Computed values

[optB86b-vdW on r²SCAN geometries] IrO2 in P42/mnm, dissolved Rh, rich limits set by the pure elements or spontaneous vacancies, ignoring other compounds (remark: the same calculation in r2SCAN missed its lab check): equilibrium activation energy Q for diffusion via Ir vacancies in the Ir-rich limit, measured from its lowest-energy site = 7.44 eV, Q (V_Ir mechanism, equilibrium, O-rich, from the most stable site) = 4.60 eV
[PBEsol on r²SCAN geometries] orthorhombic IrSi in Pnma, V dissolved, rich limits set by the pure elements or spontaneous vacancies, ignoring other compounds (remark: the same calculation in r2SCAN missed its lab check; this route is in doubt): equilibrium activation energy Q for diffusion via Ir vacancies in the Ir-rich limit, measured from its lowest-energy site = 5.39 eV, Q (V_Ir mechanism, equilibrium, Si-rich, from the most stable site) = 3.35 eV